Calculated properties

formula, symmetry, system, theory, remark, calculated smallest direct gap [eV], expt.
WMo3S8, Pmm2, +0.75% biaxial strain in the (010) plane, HSE06@PBE, -, 1.981, -
CsNbWO6, Imma, +1.5% biaxial strain parallel to (100), r²SCAN, -, 3.329, -
Cs6AuCuO2, P-6m2, +1% biaxial strain in the (0001) plane, HSEsol, -, 2.423, -
Na2O, Fm-3m, -, GW (G₀W₀@PBE), -, 3.485, -
K2BaMgP2O8, P-3m1, -0.5% biaxial strain parallel to (0001), HSE06@PBE, -, 7.535, -
InBNP, P-6m2, at 1 GPa, GW (G₀W₀@PBE), -, 1.067, -
HZO, Pc, -, PBE, -, 4.234, -
Cd4SSeTe2, R3m, -, PBE, doubtful: the gap is so narrow that the bands may be crossed or inverted, 0.075, -
GeSi3O8, C2, -1% biaxial strain parallel to (001), r²SCAN, -, 5.575, -
MgHgS2, R3m, -, GW (G₀W₀@PBEsol), -, 1.484, -
BaTiO3, Amm2, +2.4% biaxial strain in the (100) plane, HSE06, -, 4.778, "unstrained BaTiO3 (tetragonal, P4mm): smallest direct gap 3.05 eV (single crystal, 298 K, from k^2 extrapolation, optical absorption edge)"
InGa2P3, Cm, -, HSE06@PBE, -, 1.908, -